{"formula": "chalcopyrite CuGaS2", "sg": "I-42d", "xc": "r2SCAN", "∂Pa/∂T at constant strain at 300 K [MPa/K]": 2.4, "thermal pressure coefficient along the b axis at 300 K [MPa/K]": 2.4, "temperature derivative of thermal pressure in the c direction at 300 K [MPa/K]": 2.3}